DFT results

formula & space group & functional & remark & result \\
\hline
ZnAl$_{2}$S$_{4}$ (zinc thioaluminate) & No. 121 & r²SCAN shifted to the HSE06 gap & - & refractive index n (λ → ∞) 2.19; optical dielectric constant 4.80; index of refraction at 589 nm 2.26; birefringence in the long-wavelength limit 0.018; refractive-index anisotropy at 589 nm 0.019; V$_{d}$ 24 \\
CsNaNpCl$_{6}$ & No. 163 & r²SCAN+rVV10 shifted to the HSE06 gap & - & refractive index n (λ → ∞) 1.60; optical dielectric constant 2.57; index of refraction at 589 nm 1.62; birefringence in the long-wavelength limit 0.001; refractive-index anisotropy at 589 nm 0.001; V$_{d}$ 38 \\
Sm$_{2}$Be$_{2}$GeO$_{7}$ & No. 113 & r²SCAN shifted to the HSE06 gap & - & refractive index n (λ → ∞) 1.85; optical dielectric constant 3.41; index of refraction at 589 nm 1.87; birefringence in the long-wavelength limit 0.032; refractive-index anisotropy at 589 nm 0.034; V$_{d}$ 55 \\
KTl$_{3}$U$_{2}$Te$_{6}$ & No. 12 & r²SCAN+rVV10 shifted to the HSE06 gap & - & refractive index n (λ → ∞) 3.06; optical dielectric constant 9.34; index of refraction at 589 nm 2.98; birefringence in the long-wavelength limit 0.405; refractive-index anisotropy at 589 nm 1.456; lowest photon energy with direct absorption coefficient α$_{dir}$ ≥ 1 μm⁻¹ 1.24 eV \\
Ca2AcPaSb4 & P2/m & r²SCAN shifted to the HSE06 gap + spin-orbit coupling & - & refractive index n (λ → ∞) 4.06; optical dielectric constant 16.5; index of refraction at 589 nm 3.19; birefringence in the long-wavelength limit 0.268; refractive-index anisotropy at 589 nm 0.363; lowest photon energy with direct absorption coefficient α$_{dir}$ ≥ 1 μm⁻¹ 0.46 eV \\
Sr$_{5}$V$_{3}$O$_{13}$ & No. 176 & r²SCAN shifted to the HSE06 gap & - & refractive index n (λ → ∞) 1.84; optical dielectric constant 3.37; index of refraction at 589 nm 1.87; birefringence in the long-wavelength limit 0.009; refractive-index anisotropy at 589 nm 0.012; V$_{d}$ 33 \\
CoSnO$_{3}$ (cobalt metastannate) & No. 161 & r²SCAN+U shifted to the HSE06 gap & - & refractive index n (λ → ∞) 2.04; optical dielectric constant 4.15; index of refraction at 589 nm 2.10; birefringence in the long-wavelength limit 0.052; refractive-index anisotropy at 589 nm 0.063; lowest photon energy with direct absorption coefficient α$_{dir}$ ≥ 1 μm⁻¹ 3.15 eV \\
NaAgPuSe3 & Cmcm & r²SCAN+rVV10 shifted to the HSE06 gap & - & refractive index n (λ → ∞) 3.05; optical dielectric constant 9.29; index of refraction at 589 nm 2.76; birefringence in the long-wavelength limit 0.592; refractive-index anisotropy at 589 nm 0.110; lowest photon energy with direct absorption coefficient α$_{dir}$ ≥ 1 μm⁻¹ 1.18 eV \\
CeY2S5 & Cmcm & r²SCAN+rVV10 shifted to the HSE06 gap & - & refractive index n (λ → ∞) 2.42; optical dielectric constant 5.86; index of refraction at 589 nm 2.93; birefringence in the long-wavelength limit 0.198; refractive-index anisotropy at 589 nm 0.394; lowest photon energy with direct absorption coefficient α$_{dir}$ ≥ 1 μm⁻¹ 2.06 eV \\
Li2EuScF8 & I-4 & r²SCAN shifted to the HSE06 gap & - & refractive index n (λ → ∞) 1.47; optical dielectric constant 2.15; index of refraction at 589 nm 1.47; birefringence in the long-wavelength limit 0.013; refractive-index anisotropy at 589 nm 0.014; V$_{d}$ 110 \\
Cu$_{2}$HgSiTe$_{2}$Se$_{2}$ & No. 42 & r²SCAN+rVV10 shifted to the HSE06 gap & - & refractive index n (λ → ∞) 3.29; optical dielectric constant 10.9; index of refraction at 589 nm 3.55; birefringence in the long-wavelength limit 0.320; refractive-index anisotropy at 589 nm 0.328; lowest photon energy with direct absorption coefficient α$_{dir}$ ≥ 1 μm⁻¹ 0.90 eV \\
BaLu2F8 & C2/m & r²SCAN shifted to the HSE06 gap & - & refractive index n (λ → ∞) 1.56; optical dielectric constant 2.44; index of refraction at 589 nm 1.57; birefringence in the long-wavelength limit 0.015; refractive-index anisotropy at 589 nm 0.016; V$_{d}$ 110 \\
NaMnTiS$_{3}$ & No. 2 & r²SCAN shifted to the HSE06 gap & - & refractive index n (λ → ∞) 2.65; optical dielectric constant 7.04; index of refraction at 589 nm 3.14; birefringence in the long-wavelength limit 0.542; refractive-index anisotropy at 589 nm 1.527; lowest photon energy with direct absorption coefficient α$_{dir}$ ≥ 1 μm⁻¹ 1.78 eV \\
Rb$_{2}$CdPH & No. 11 & r²SCAN+rVV10 shifted to the HSE06 gap & - & refractive index n (λ → ∞) 2.29; optical dielectric constant 5.24; index of refraction at 589 nm 2.63; birefringence in the long-wavelength limit 0.380; refractive-index anisotropy at 589 nm 0.618; lowest photon energy with direct absorption coefficient α$_{dir}$ ≥ 1 μm⁻¹ 2.53 eV \\
HoHO (holmium hydride oxide) & No. 216 & r²SCAN shifted to the HSE06 gap & 4f levels left out & refractive index n (λ → ∞) 2.04; optical dielectric constant 4.15; index of refraction at 589 nm 2.08; V$_{d}$ 32; lowest photon energy with direct absorption coefficient α$_{dir}$ ≥ 1 μm⁻¹ 5.48 eV; calculated excess of the optical onset over the energy gap 0.49 eV \\
K2InAlSe4 & I-4 & r²SCAN+rVV10 shifted to the HSE06 gap & - & refractive index n (λ → ∞) 2.20; optical dielectric constant 4.84; index of refraction at 589 nm 2.33; birefringence in the long-wavelength limit 0.146; refractive-index anisotropy at 589 nm 0.150; V$_{d}$ 11 \\
Fr$_{2}$NaCeI$_{6}$ & No. 225 & r²SCAN+U shifted to the HSE06 gap & - & refractive index n (λ → ∞) 1.75; optical dielectric constant 3.08; index of refraction at 589 nm 1.79; V$_{d}$ 34; lowest photon energy with direct absorption coefficient α$_{dir}$ ≥ 1 μm⁻¹ 4.82 eV; calculated excess of the optical onset over the energy gap 0.61 eV \\
Na$_{3}$PaSn$_{2}$Se$_{6}$ & No. 12 & r²SCAN+rVV10 shifted to the HSE06 gap & - & refractive index n (λ → ∞) 2.78; optical dielectric constant 7.70; index of refraction at 589 nm 3.23; birefringence in the long-wavelength limit 0.392; refractive-index anisotropy at 589 nm 0.713; lowest photon energy with direct absorption coefficient α$_{dir}$ ≥ 1 μm⁻¹ 2.11 eV \\
Tl$_{2}$AgAl$_{3}$F$_{12}$ & No. 166 & r²SCAN shifted to the HSE06 gap & - & refractive index n (λ → ∞) 1.56; optical dielectric constant 2.44; index of refraction at 589 nm 1.58; birefringence in the long-wavelength limit 0.003; refractive-index anisotropy at 589 nm 0.004; V$_{d}$ 57 \\
CdInAlCl$_{6}$ & No. 149 & r²SCAN+rVV10 shifted to the HSE06 gap & - & refractive index n (λ → ∞) 1.85; optical dielectric constant 3.43; index of refraction at 589 nm 1.90; birefringence in the long-wavelength limit 0.005; refractive-index anisotropy at 589 nm 0.006; V$_{d}$ 23 \\
Na$_{4}$CeDy$_{3}$S$_{8}$ & No. 166 & r²SCAN shifted to the HSE06 gap & - & refractive index n (λ → ∞) 2.06; optical dielectric constant 4.24; index of refraction at 589 nm 2.12; birefringence in the long-wavelength limit 0.099; refractive-index anisotropy at 589 nm 0.114; V$_{d}$ 25 \\
Ho$_{5}$YN$_{6}$ & No. 12 & r²SCAN shifted to the HSE06 gap & - & refractive index n (λ → ∞) 3.00; optical dielectric constant 8.99; index of refraction at 589 nm 2.98; birefringence in the long-wavelength limit 0.000; refractive-index anisotropy at 589 nm 0.002; lowest photon energy with direct absorption coefficient α$_{dir}$ ≥ 1 μm⁻¹ 1.39 eV \\
C$_{5}$H$_{5}$N$_{5}$O$_{2}$ & No. 2 & r²SCAN+rVV10 shifted to the HSE06 gap & - & refractive index n (λ → ∞) 2.02; optical dielectric constant 4.09; index of refraction at 589 nm 2.37; birefringence in the long-wavelength limit 1.010; refractive-index anisotropy at 589 nm 1.623; lowest photon energy with direct absorption coefficient α$_{dir}$ ≥ 1 μm⁻¹ 2.44 eV \\
YBi2O4Cl & P4/mmm & r²SCAN shifted to the HSE06 gap & - & refractive index n (λ → ∞) 2.21; optical dielectric constant 4.90; index of refraction at 589 nm 2.30; birefringence in the long-wavelength limit 0.086; refractive-index anisotropy at 589 nm 0.080; lowest photon energy with direct absorption coefficient α$_{dir}$ ≥ 1 μm⁻¹ 2.94 eV \\